Computed values

We ran DFT (PBEsol) on trigonal CdHg2SeTe2 [P3m1, trigonal] (remark: without LO-TO splitting) and found that its top zone-centre optical mode is 165 cm-1.

We ran DFT (PBEsol) on hexagonal BiTeF [P6_3mc, hexagonal] (remark: without LO-TO splitting) and found that its top zone-centre optical mode is 212 cm-1.

When In3Al2GaSb6 [P31m] is calculated with r2SCAN meta-GGA (remark: without LO-TO splitting), the top zone-centre optical mode is 302 cm-1.

We ran DFT (PBEsol) on LaCo2Ga2 [I4/mmm] (remark: without LO-TO splitting) and found that its top zone-centre optical mode is 286 cm-1.

When tetragonal Rb2SCl4IBr [I4mm, tetragonal] is calculated with r2SCAN meta-GGA (remark: without LO-TO splitting), the top zone-centre optical mode is 327 cm-1.

We ran r2SCAN meta-GGA on rhombohedral BaPd [R-3m, rhombohedral] (remark: without LO-TO splitting) and found that its top zone-centre optical mode is 168 cm-1.

We ran MACE-MPA-0 (machine-learned potential) on orthorhombic TaWAl [Fmm2, orthorhombic] (remark: without LO-TO splitting) and found that its top zone-centre optical mode is 261 cm-1.

We ran DFT (PBEsol) on rhombohedral Ge5SSe2Te2 [R3m, rhombohedral] (-1% biaxial strain parallel to (0001)) (remark: without LO-TO splitting) and found that its top zone-centre optical mode is 232 cm-1.